DFT results

HSE06-D3(BJ)//r2SCAN+rVV10 predicts that a neutral Se atom on Ge's site in clean Ge(001)-(2×1) surface (1.28 nm² cell) (remark: r2SCAN+rVV10 missed its lab check; may include the trapping of the dopant's carrier) has a segregation energy from the ninth atomic layer to the top atomic layer (negative if favourable) of -3.14 eV, a segregation energy from the ninth atomic layer to the second atomic layer (negative if favourable) of -1.57 eV, a segregation energy from the ninth atomic layer to the third atomic layer (under a dimer row) (negative if favourable) of -1.16 eV, a segregation energy from the ninth atomic layer to the fourth atomic layer (between the dimer rows) (negative if favourable) of -0.38 eV and a segregation energy from the ninth atomic layer to the sixth atomic layer (negative if favourable) of -0.21 eV.